Simulation summary

| crystal | symmetry | case | theory | change in total relaxation volume on association of the two defects [Å3] | largest shift in position of any host atom [angstrom] | net Bader charge of hydrogen [e] | closest H-Mo contact [angstrom] |
|---|---|---|---|---|---|---|---|
| Mo | Im-3m | pair of H atoms occupying interstitial sites, 108-site supercell, H–H distance 2.20 Å, 2 shared host neighbors, each H coordinated by 4 Mo | r²SCAN | 0.0 | 0.12 | -0.52 | 1.85 |